Simulation summary

formula & space group & functional & result \\
\hline
YCo3Zn2 & No. 191 & DFT-r2SCAN & mean Bader basin volume (Y) 14.9 Å³; mean Bader basin volume (Co) 15.1 Å³; mean Bader basin volume (Zn) 13.9 Å³ \\
U2Rh2In & No. 127 & DFT-r2SCAN & mean Bader basin volume (U) 20.6 Å³; mean Bader basin volume (Rh) 20.7 Å³; mean Bader basin volume (In) 22.7 Å³ \\
VMn2Ru3 & No. 123 & DFT-r2SCAN & mean Bader basin volume (V) 9.0 Å³; mean Bader basin volume (Mn) 10.3 Å³; mean Bader basin volume (Ru) 17.1 Å³ \\
Tl6SnBr8 & No. 148 & r2SCAN+rVV10 & mean Bader basin volume (Tl) 31.5 Å³; mean Bader basin volume (Sn) 22.3 Å³; mean Bader basin volume (Br) 36.9 Å³ \\
ZrPd6Au5 & No. 65 & DFT-r2SCAN & mean Bader basin volume (Zr) 12.2 Å³; mean Bader basin volume (Pd) 15.8 Å³; mean Bader basin volume (Au) 17.9 Å³ \\
orthorhombic lanthanum scandium oxide & - & DFT-r2SCAN & mean Bader basin volume (La) 18.1 Å³; mean Bader basin volume (Sc) 8.1 Å³; mean Bader basin volume (O) 13.5 Å³ \\
Sr2MgZn4Ge3 & No. 115 & DFT-r2SCAN & mean Bader basin volume (Sr) 19.1 Å³; mean Bader basin volume (Mg) 7.7 Å³; mean Bader basin volume (Zn) 20.1 Å³; mean Bader basin volume (Ge) 26.5 Å³ \\
C12H12O3SeW & P-1 & r2SCAN+rVV10 & mean Bader basin volume (W) 13.8 Å³; mean Bader basin volume (H) 6.4 Å³; mean Bader basin volume (C) 10.6 Å³; mean Bader basin volume (O) 19.7 Å³; mean Bader basin volume (Se) 31.0 Å³ \\
YScAgAu & No. 99 & DFT-r2SCAN & mean Bader basin volume (Y) 16.4 Å³; mean Bader basin volume (Sc) 11.6 Å³; mean Bader basin volume (Ag) 28.2 Å³; mean Bader basin volume (Au) 29.7 Å³ \\
Ti3Ir2CuGa2Al & Amm2 & DFT-r2SCAN & mean Bader basin volume (Ti) 9.9 Å³; mean Bader basin volume (Ir) 23.8 Å³; mean Bader basin volume (Cu) 17.5 Å³; mean Bader basin volume (Ga) 15.1 Å³; mean Bader basin volume (Al) 8.0 Å³ \\
Zr2Ir4GaSi3 & No. 115 & DFT-r2SCAN & mean Bader basin volume (Zr) 14.2 Å³; mean Bader basin volume (Ir) 22.9 Å³; mean Bader basin volume (Ga) 11.6 Å³; mean Bader basin volume (Si) 9.4 Å³ \\
Sr2PtGa3 & No. 69 & DFT-r2SCAN & mean Bader basin volume (Sr) 20.1 Å³; mean Bader basin volume (Pt) 32.7 Å³; mean Bader basin volume (Ga) 25.9 Å³ \\
YMg2Sn & P4/mmm & DFT-r2SCAN & mean Bader basin volume (Y) 19.1 Å³; mean Bader basin volume (Mg) 14.8 Å³; mean Bader basin volume (Sn) 46.9 Å³ \\
Tl2YGaBr6 & No. 146 & r2SCAN+rVV10 & mean Bader basin volume (Tl) 35.1 Å³; mean Bader basin volume (Y) 14.7 Å³; mean Bader basin volume (Ga) 23.5 Å³; mean Bader basin volume (Br) 39.4 Å³ \\
CuZn2Ta2O8 & No. 15 & r2SCAN+U & mean Bader basin volume (Cu) 9.2 Å³; mean Bader basin volume (Zn) 9.3 Å³; mean Bader basin volume (Ta) 9.3 Å³; mean Bader basin volume (O) 12.4 Å³ \\
Sr3Ni4Ge4 & No. 217 & DFT-r2SCAN & mean Bader basin volume (Sr) 18.4 Å³; mean Bader basin volume (Ni) 15.0 Å³; mean Bader basin volume (Ge) 23.6 Å³ \\
BaAm(PO4)2 & No. 15 & DFT-r2SCAN & mean Bader basin volume (Ba) 23.6 Å³; mean Bader basin volume (Am) 15.1 Å³; mean Bader basin volume (P) 2.7 Å³; mean Bader basin volume (O) 13.9 Å³ \\
YPd4Sn & No. 55 & DFT-r2SCAN & mean Bader basin volume (Y) 15.3 Å³; mean Bader basin volume (Pd) 19.2 Å³; mean Bader basin volume (Sn) 18.5 Å³ \\
YZr11 & No. 191 & DFT-r2SCAN & mean Bader basin volume (Y) 18.9 Å³; mean Bader basin volume (Zr) 24.5 Å³ \\
α-strontium carbodiimide & - & DFT-r2SCAN & mean Bader basin volume (Sr) 18.0 Å³; mean Bader basin volume (C) 7.9 Å³; mean Bader basin volume (N) 20.4 Å³ \\
YPt2Sn & No. 194 & DFT-r2SCAN & mean Bader basin volume (Y) 14.4 Å³; mean Bader basin volume (Pt) 23.5 Å³; mean Bader basin volume (Sn) 19.2 Å³ \\
Pd3Zn7 & C2/m & DFT-r2SCAN & mean Bader basin volume (Pd) 17.4 Å³; mean Bader basin volume (Zn) 12.5 Å³ \\
K2YbMgAs2 & P-4m2 & r2SCAN+rVV10 & mean Bader basin volume (K) 24.3 Å³; mean Bader basin volume (Yb) 18.4 Å³; mean Bader basin volume (Mg) 8.1 Å³; mean Bader basin volume (As) 49.6 Å³ \\
Mg6PtAg5 & Cmmm & DFT-r2SCAN & mean Bader basin volume (Mg) 6.0 Å³; mean Bader basin volume (Pt) 33.8 Å³; mean Bader basin volume (Ag) 28.1 Å³ \\
CaBi2F11 & No. 72 & DFT-r2SCAN & mean Bader basin volume (Ca) 11.8 Å³; mean Bader basin volume (Bi) 12.6 Å³; mean Bader basin volume (F) 15.3 Å³ \\
Ni5Sb & Cmme & DFT-r2SCAN & mean Bader basin volume (Ni) 11.1 Å³; mean Bader basin volume (Sb) 16.0 Å³ \\
Mg5NiZn4 & No. 123 & DFT-r2SCAN & mean Bader basin volume (Mg) 6.1 Å³; mean Bader basin volume (Ni) 24.7 Å³; mean Bader basin volume (Zn) 27.5 Å³ \\
Chevrel-phase SmMo6Se8 & - & DFT-r2SCAN & mean Bader basin volume (Sm) 19.2 Å³; mean Bader basin volume (Mo) 14.2 Å³; mean Bader basin volume (Se) 26.0 Å³ \\
Cs2UF6 & No. 71 & r2SCAN+U & mean Bader basin volume (Cs) 35.2 Å³; mean Bader basin volume (U) 16.5 Å³; mean Bader basin volume (F) 15.8 Å³ \\
CaPb2WO6 & No. 14 & DFT-r2SCAN & mean Bader basin volume (Ca) 11.2 Å³; mean Bader basin volume (Pb) 20.4 Å³; mean Bader basin volume (W) 8.6 Å³; mean Bader basin volume (O) 13.5 Å³ \\
AgIrF7 & Pnma & DFT-r2SCAN & mean Bader basin volume (Ag) 15.6 Å³; mean Bader basin volume (Ir) 10.8 Å³; mean Bader basin volume (F) 15.3 Å³ \\
Mg3Si9B36C & No. 160 & DFT-r2SCAN & mean Bader basin volume (Mg) 6.0 Å³; mean Bader basin volume (Si) 13.1 Å³; mean Bader basin volume (B) 9.2 Å³; mean Bader basin volume (C) 14.4 Å³ \\